Fe10Re2Nd (Immm, #71) by PBE -> lattice parameter a 4.684 Å, b-axis lattice constant 8.534 Å, unit-cell parameter c 8.712 Å
NbLi (Pmma) by r²SCAN -> heat of formation 0.5 eV per atom